Simulation summary

Within DFT-LDA, MnS in P63/mmc (remark: not the ground state; doubtful: it relaxed to a cell whose proportions differ from the given one's by over 8%) is found to have an average DOS within approximately ±0.2 eV of the Fermi level of 0.611 states/eV per atom, a Fermi velocity averaged over the Fermi surface of 3.408 10⁵ m/s, a degree of spin polarisation around EF of -21.01 % and a largest atomic spin magnetic moment of 1.772 μB. In the lab, MnS (α, Fm-3m) shows an ordered moment of 5 μB (for Mn, 4.2 K).
Al4Hf3C6 in R-3m (+1.5% biaxial strain in the (0001) plane) was studied in GGA-PBEsol, where its strain-induced change in total energy equals 8.029 meV/atom and its mean in-plane stress (negative in compression) equals 7.085 GPa.
ordered AlP₀.₇₅As₀.₂₅ in Pm (-1.5% isotropic strain within the (100) plane) was studied in GFN1-xTB (tight binding), where its strain-induced change in total energy equals 4.034 meV/atom and its mean in-plane stress (negative in compression) equals -2.054 GPa.
Within LAK, Fe3 Ge1 Zr2 in P6₃/mmc ([0001] axis strained uniaxially by +3%) is found to have an average DOS within approximately ±0.4 eV of the Fermi level of 0.462 states/eV per atom, a degree of spin polarisation around EF of -2.70 % and a largest atomic spin magnetic moment of 2.536 μB.